Calculated properties

rev-vdW-DF2 gives the reaction Co(Me-amd)2* + O* → Co(CH3NC(CH3)NCH2)(Me-amd)* + OH* on Co(0001) (Me-amd: N,N'-dimethylacetamidinate) a C-H separation at the saddle point for the dissociating bond of 1.47 Å, a TS H···O distance (bond formation) of 1.14 Å, an absolute value of the transition-state imaginary frequency, frozen slab of 1083 cm-1, a net Bader charge of the adsorbate at the transition state of -1.23 e and a zero-point vibrational energy correction to the forward reaction barrier of -0.15 eV. rev-vdW-DF2 gives cleavage of H from the cyclic adsorbate cyclo[C(C(C)(CH3))CHCC(CH2)CHCH]*, leaving cyclo[C(C(C)(CH3))CCC(CH2)CHCH]* and H*, on Ru(0001) a C-H separation at the saddle point for the dissociating bond of 1.49 Å, an absolute value of the transition-state imaginary frequency, frozen slab of 765 cm-1, a net Bader charge of the adsorbate at the transition state of -1.09 e and a zero-point vibrational energy correction to the forward reaction barrier of -0.09 eV. rev-vdW-DF2 predicts that the elementary step CCH2CHCCCH2CHC* + O* → CCHCH2CCCHCHC* + OH* on Ir(111) has a C-H separation at the saddle point for the dissociating bond of 1.40 Å, a TS H···O distance (bond formation) of 1.28 Å, an absolute value of the transition-state imaginary frequency, frozen slab of 1508 cm-1, a net Bader charge of the adsorbate at the transition state of -1.41 e and a zero-point vibrational energy correction to the forward reaction barrier of -0.14 eV. rev-vdW-DF2 gives the elementary step CH3C(CH2)N* + O* → CH3C(CH)N* + OH* on Ni(111) a C-H separation at the saddle point for the dissociating bond of 1.44 Å, a TS H···O distance (bond formation) of 1.27 Å, an absolute value of the transition-state imaginary frequency, frozen slab of 1558 cm-1, a net Bader charge of the adsorbate at the transition state of -1.48 e and a zero-point vibrational energy correction to the forward reaction barrier of -0.16 eV. rev-vdW-DF2 predicts that CH3O* → HCHO* + H* on Al/Rh-terminated RhAl(110) has a C-H separation at the saddle point for the dissociating bond of 1.59 Å, an absolute value of the transition-state imaginary frequency, frozen slab of 808 cm-1, a net Bader charge of the adsorbate at the transition state of -0.76 e and a zero-point vibrational energy correction to the forward reaction barrier of -0.15 eV. rev-vdW-DF2 predicts that CH2CNHCH* → CH2CNHC* + H* on Co/Si-terminated CoSi(100) has a C-H separation at the saddle point for the dissociating bond of 1.59 Å, an absolute value of the transition-state imaginary frequency, frozen slab of 674 cm-1, a net Bader charge of the adsorbate at the transition state of -1.22 e and a zero-point vibrational energy correction to the forward reaction barrier of -0.14 eV. rev-vdW-DF2 predicts that the reaction cyclo[CH2CHCHCHCHCHCHCH]* → cyclo[CCHCH2CHCHCHCHCH]* + H* on Al-terminated θ-CuAl2(001) (remark: the surface itself rearranges) has a C-H separation at the saddle point for the dissociating bond of 1.47 Å, an absolute value of the transition-state imaginary frequency, frozen slab of 933 cm-1, a net Bader charge of the adsorbate at the transition state of -2.74 e and a zero-point vibrational energy correction to the forward reaction barrier of -0.24 eV. rev-vdW-DF2 predicts that the reaction CH3C* → CH2C* + H* on Si-terminated TaSi2(10-12) has a C-H separation at the saddle point for the dissociating bond of 1.62 Å, an absolute value of the transition-state imaginary frequency, frozen slab of 833 cm-1, a net Bader charge of the adsorbate at the transition state of -1.60 e and a zero-point vibrational energy correction to the forward reaction barrier of -0.17 eV. rev-vdW-DF2 predicts that the reaction CH2CH* → CH2C* + H* on Mo/Si-terminated tetragonal MoSi2(110) has a C-H separation at the saddle point for the dissociating bond of 1.48 Å, an absolute value of the transition-state imaginary frequency, frozen slab of 876 cm-1, a net Bader charge of the adsorbate at the transition state of -1.72 e and a zero-point vibrational energy correction to the forward reaction barrier of -0.16 eV. rev-vdW-DF2 predicts that c-[C(CHCH)CCHCHCH]* + O* → c-[C(CCH)CCHCHCH]* + OH* on Rh(211) has a C-H separation at the saddle point for the dissociating bond of 1.52 Å, a TS H···O distance (bond formation) of 1.41 Å, an absolute value of the transition-state imaginary frequency, frozen slab of 1768 cm-1, a net Bader charge of the adsorbate at the transition state of -1.25 e and a zero-point vibrational energy correction to the forward reaction barrier of -0.18 eV. rev-vdW-DF2 gives the reaction Nb(Cp)* → Nb(cyclo[CCHCHCHCH])* + H* on Si-terminated NbSi2(10-12) (remark: the barrier may be too low, as DFT didn't follow the whole path) a C-H separation at the saddle point for the dissociating bond of 1.71 Å, an absolute value of the transition-state imaginary frequency, frozen slab of 838 cm-1, a net Bader charge of the adsorbate at the transition state of 0.07 e and a zero-point vibrational energy correction to the forward reaction barrier of -0.19 eV. rev-vdW-DF2 gives the reaction CHC(a) → C2(a) + H(a) on IrSi(011), Si termination, b < a < c axis convention a C-H separation at the saddle point for the dissociating bond of 1.60 Å, an absolute value of the transition-state imaginary frequency, frozen slab of 920 cm-1, a net Bader charge of the adsorbate at the transition state of -0.99 e and a zero-point vibrational energy correction to the forward reaction barrier of -0.17 eV. rev-vdW-DF2 gives Mo(C2H5)Br3* dissociation to Mo(C2H4)Br3* + H* at the (110) surface of molybdenum a C-H separation at the saddle point for the dissociating bond of 1.51 Å, an absolute value of the transition-state imaginary frequency, frozen slab of 1003 cm-1, a net Bader charge of the adsorbate at the transition state of -1.72 e and a zero-point vibrational energy correction to the forward reaction barrier of -0.17 eV. rev-vdW-DF2 predicts that CH4* → CH3* + H* on Co/Si-terminated CoSi2(110) has a C-H separation at the saddle point for the dissociating bond of 1.66 Å, an absolute value of the transition-state imaginary frequency, frozen slab of 846 cm-1, a net Bader charge of the adsorbate at the transition state of -0.28 e and a zero-point vibrational energy correction to the forward reaction barrier of -0.10 eV. rev-vdW-DF2 gives (CH3)2NNH2* dissociation to CH3N(CH2)NH2* + H* at the (110) surface of tungsten a C-H separation at the saddle point for the dissociating bond of 1.41 Å, an absolute value of the transition-state imaginary frequency, frozen slab of 1081 cm-1, a net Bader charge of the adsorbate at the transition state of -0.26 e and a zero-point vibrational energy correction to the forward reaction barrier of -0.16 eV. rev-vdW-DF2 gives the reaction cyclo[C(CH2CH3)CH2CH2CH2CH]* → cyclo[C(CH2CH3)CH2CH2CHCH]* + H* on Ni/Si-terminated NiSi(010) (axes b < a < c) a C-H separation at the saddle point for the dissociating bond of 1.93 Å, an absolute value of the transition-state imaginary frequency, frozen slab of 339 cm-1, a net Bader charge of the adsorbate at the transition state of -1.35 e and a zero-point vibrational energy correction to the forward reaction barrier of -0.20 eV. rev-vdW-DF2 gives the dissociation of adsorbed CH2NCH into adsorbed CH2NC and H on Mo/N-terminated β-Mo2N(001) (remark: the program warned about an electronic state) a C-H separation at the saddle point for the dissociating bond of 1.59 Å, an absolute value of the transition-state imaginary frequency, frozen slab of 761 cm-1, a net Bader charge of the adsorbate at the transition state of -1.25 e and a zero-point vibrational energy correction to the forward reaction barrier of -0.12 eV. rev-vdW-DF2 gives the CH3NH* → CH2NH* + H* step on the Ni-terminated δ-Ni2Si(100) slab (axes b < a < c) a C-H separation at the saddle point for the dissociating bond of 1.66 Å, an absolute value of the transition-state imaginary frequency, frozen slab of 754 cm-1, a net Bader charge of the adsorbate at the transition state of -0.56 e and a zero-point vibrational energy correction to the forward reaction barrier of -0.15 eV. rev-vdW-DF2 predicts that the reaction Me-amd* → CH3NC(CH3)NCH2* + H* on Al/Ni-terminated NiAl(110) (Me-amd: N,N'-dimethylacetamidinate) has a C-H separation at the saddle point for the dissociating bond of 1.57 Å, an absolute value of the transition-state imaginary frequency, frozen slab of 890 cm-1, a net Bader charge of the adsorbate at the transition state of -1.11 e and a zero-point vibrational energy correction to the forward reaction barrier of -0.16 eV. rev-vdW-DF2 predicts that the reaction cyclo[CH2CH2CHCHCH]* → CpH* + H* on Si-terminated C54-TiSi2(111) has a C-H separation at the saddle point for the dissociating bond of 1.75 Å, an absolute value of the transition-state imaginary frequency, frozen slab of 672 cm-1, a net Bader charge of the adsorbate at the transition state of -0.59 e and a zero-point vibrational energy correction to the forward reaction barrier of -0.18 eV. rev-vdW-DF2 predicts that the reaction cyclo[CH2CH2CH2CH2CH2CH2CH2CH2]* → cyclo[CH2CH2CH2CH2CH2CH2CH2CH]* + H* on Cu(111) has a C-H separation at the saddle point for the dissociating bond of 1.97 Å, an absolute value of the transition-state imaginary frequency, frozen slab of 518 cm-1, a net Bader charge of the adsorbate at the transition state of -0.19 e and a zero-point vibrational energy correction to the forward reaction barrier of -0.22 eV. rev-vdW-DF2 predicts that the reaction Ti(CH3)2Cp2* → Ti(cyclo[CCHCHCHCH])(CH3)2(Cp)* + H* on Al-terminated Al3Ti(110) (remark: it probably has a faster way to split) has a C-H separation at the saddle point for the dissociating bond of 1.35 Å, an absolute value of the transition-state imaginary frequency, frozen slab of 827 cm-1, a net Bader charge of the adsorbate at the transition state of -1.16 e and a zero-point vibrational energy correction to the forward reaction barrier of -0.21 eV. rev-vdW-DF2 predicts that loss of one H atom from adsorbed CH2C(CH)C(CH2)CH2 to the surface, forming CH2C(C)C(CH2)CH2* and H*, on Al-terminated RuAl(100) has a C-H separation at the saddle point for the dissociating bond of 1.48 Å, an absolute value of the transition-state imaginary frequency, frozen slab of 765 cm-1, a net Bader charge of the adsorbate at the transition state of -2.62 e and a zero-point vibrational energy correction to the forward reaction barrier of -0.16 eV.